First-principles data

HSE predicts that Ba₃FeBi₂O₉ in P3̄m1, no. 164 has a cell volume per atom of 14.8 A^3/atom.

GGA-PBEsol gives NdRuAsO in P4/nmm, no. 129 a cell volume per atom of 16.6 A^3/atom.